{"formula": "MnPd3Al2", "sg": "P4/mmm", "xc": "r²SCAN + SOC", "orbital moment per Mn atom (M ∥ c) [μB]": 0.010, "orbital moment μL of Mn for spins parallel to the a axis [μB]": 0.011}
{"formula": "FeCoGa2", "sg": "P4/mmm", "xc": "r²SCAN + SOC", "orbital moment per Fe atom (M ∥ c) [μB]": 0.051, "orbital moment μL of Fe for spins parallel to the a axis [μB]": 0.050}